MS-B86bl run on tetragonal Mn₃Si₄ (space group I4/mmm), treated as non-magnetic finished: density of states within about 0.4 eV of the Fermi energy = 0.636 states/eV per atom